Simulation summary

crystal & symmetry & case & functional & remark & result \\
\hline
reaction of MoO$_2$Cl$_2$ with PH$_3$ to form MoO$_2$(PH$_2$)Cl and HCl in the gas phase & - & - & CCSD(T)//ωB97X-D3(BJ) & the same calculation in ωB97M-V missed its lab check on activation energies; its basis overbinds saddles with such heavy atoms, so the barrier is probably too low & activation enthalpy at 298 K (from separated reactants, singlet path) 118.1 kJ/mol \\
SiC & P6$_3$mc & Al replacing Si at the C-core Frank partial of vacancy type, 4H, 1/4[0001] Burgers vector, ⟨11-20⟩ line, (0001) fault, lowest core configuration found, one defect per 12.3 Å of dislocation line & r2SCAN meta-GGA & - & distance from Al to its nearest atom (at the core, charge -1) 1.94 Å; Löwdin charge of Al (at the core, charge -1) 0.78 e; distance of its best site from the core's centre (charge -1) 2.5 Å; excess Voronoi volume of its best site in the clean core (charge -1) 10.4 % \\
α-Al$_2$O$_3$ & R$\bar{3}$c & substitutional C impurity at the O site neighboring a missing O atom, spin-polarized, total moment 1 μB at charge state +1 and 0 μB at charge state 0, not the lowest-energy structure but a metastable one at charge state +1 & HISS & such values missed their lab check & relaxation energy (charge +1, from the geometry of charge 0) 1.36 eV; Huang Rhys factor (charge +1, from the geometry of charge 0) 20; effective phonon energy (charge +1, along the +1/0 configuration coordinate) 59 meV; relaxation energy (charge 0, from the geometry of charge +1) 1.32 eV; Huang Rhys factor (charge 0, from the geometry of charge +1) 20; effective phonon energy (charge 0, along the +1/0 configuration coordinate) 58 meV \\
a-HfO$_2$ surface, F surface density 6.7 nm⁻² & - & etch step *HfF4 + HCl(g) → *HfF4-Cl + H (on 1 O), where Cl is shared with Hf (HCl splitting its H-Cl bond), site with one Hf atom initially bonded to three O (1.96, 2.03, 2.03 Å) and four F (2.16, 2.18, 2.25, 2.43 Å), 1.19 nm² surface cell & r2SCAN+rVV10 & not checked against measurements; one patch of a glass that a learned potential made; one site of one small amorphous model; other bonds change too; the product isn't quite the equation's; the surface is metastable, as it has a lower form & reaction energy (from the separated reactants to the product) -1.24 eV \\
Au & Fm$\bar{3}$m & solute Sb atoms & PBEsol on r2SCAN geometries & the same calculation in r2SCAN missed its lab check on differences between solutes & equilibrium activation energy of diffusion by vacancies, from its most stable site 1.19 eV \\
monoclinic Hf$_{0.5}$Zr$_{0.5}$O$_2$ (P21/c) alloyed with Sc and Mo at 12.5% and 6.25% of the metal sites, respectively & - & cell and ions relaxed to zero stress, single Hf$_{13}$Zr$_{13}$Sc$_4$Mo$_2$O$_{64}$ SQS cell & HSE06 hybrid DFT & not checked against measurements & calculated band gap (counting any defect levels) 3.13 eV \\
A-La$_2$O$_3$ & - & substitutional Al impurity at the La site neighboring a missing O atom, charge 0, at a 4-fold site of O, C1 but nearly Cs symmetry, atom: the defect's Al, with 3 O as neighbours & r2SCAN meta-GGA & - & single-atom (Einstein) wavenumber (stiffest axis, with all other atoms held) 409 cm-1; single-atom (Einstein) wavenumber (middle axis, with all other atoms held) 375 cm-1; single-atom (Einstein) wavenumber (softest axis, with all other atoms held) 339 cm-1 \\
rhombohedral YOF & R-3m & Fe on Y's site & DD-RSH-CAM & the carriers may be the host's own; a charge may not be stable; a further charge may be stable; this method missed its lab check & highest stable charge 3 e; lowest stable charge -3 e \\
the reaction CHCCHCC* → CHCCCC* + H* on Al/Ru-terminated RuAl(110) & - & - & rev-vdW-DF2 & not checked against measurements & reaction energy (each species adsorbed separately) 0.68 eV \\
reaction Ir(EtCp)(CO)2* → Ir(cyclo[C(CHCH3)CHCHCHCH])(CO)2* + H* on Ir(111) precovered with 5.6 CO per nm² & - & periodic surface cell of 1.61 square nanometres & rev-vdW-DF2 & this method missed its lab check on clean surfaces' barriers & activation barrier from the adsorbed reactant 0.73 eV \\
reaction Cu(P(CH3)3)(acac)* → Cu(P(CH3)3)* + acac* on Al-terminated θ-CuAl2(001) precovered with 5.5 CH3 per nm² & - & 1.83 nm² cell, acac: acetylacetonate & harmonic transition-state theory on optB88-vdW//rev-vdW-DF2 & the same calculation in rev-vdW-DF2 missed its lab check on clean surfaces' barriers; the surface itself rearranges; the layer rearranges into a higher form than its reference, and a lower one may exist; it may split as it lands; only an estimate, as no saddle converged; may be too fast, as any rise to the separated fragments isn't counted & log10 of the forward rate constant in s⁻¹ (200 °C) 11.9; log10 of the forward rate constant in s⁻¹ (300 °C) 12.0; log10 of the forward rate constant in s⁻¹ (400 °C) 12.1 \\
amorphous oxide of Ga and Zn in the atomic ratio 2:1 & - & Ga atom (bonded to 4 O; 3.95 Å from the defect) at interstitial H (charge -1; as H on metal; nearest metals Ga at 1.7 Å, Ga at 1.8 Å, Zn at 2.7 Å, Zn at 3.0 Å and Ga at 3.1 Å) & LAK on r2SCAN geometries & such values missed their lab check; a learned potential made the glass; usually not the lowest form at this charge & quadrupole coupling C_Q of ⁷¹Ga -25.8 MHz \\
galena (PbS) & Fm-3m & Bi on Pb's site & HSE06 + a hydrogenic model with r2SCAN's band mass & spin-orbit coupling matters here, and is left out; this method missed its lab check & transition level above valence band (+1/0) 0.80 eV; transition level below conduction band (+1/0) 0.00 eV \\
CH$_3$OH* → CH$_2$OH* + H* step on an Ru(0001) slab with 1.9 chd per nm² already adsorbed & - & 1.59 nm² cell, chd: 1,3-cyclohexadiene & rev-vdW-DF2 & this method missed its lab check on clean surfaces' barriers & activation barrier from the adsorbed reactant 0.82 eV; reverse activation barrier from the separately adsorbed products 0.96 eV \\
sinoite (Si$_2$N$_2$O) & - & Ag interstitial migration, path: the lowest for long-range travel along one line, charge 0 & HSE06 hybrid DFT & the supercell may bias an open shell's anisotropy; not checked against measurements & slope of the migration barrier with tensile biaxial strain in the (001) plane -55 meV/%; slope of the migration barrier with tensile strain under uniaxial stress along [100] -2 meV/% \\
Si(110) slab with H atoms on the remaining surface sites & - & band of the scissor of AsH2 bonded to Ge (one mode per cell) at the reacting site after the step AsH3(g) → AsH2* + H* (at two bonded surface atoms (bare Ge and bare Ge)), slab model with a cell area of 1.3 nm² & DFT (PBEsol) & the product may have lower forms & harmonic wavenumber 923 cm-1 \\